Simulation summary

[rVV10] HgBiAs in #156, neutral missing Hg atom, vs. pure elements, 27 atoms/cell (remark: doubtful: it includes the strain energy of another functional's geometry): E_form = 0.34 eV